Computed values

At the DFT-r2SCAN level, ScBiO4(001) in P2/c (5.3 Å film) shows a calculated smallest direct gap of 1.195 eV.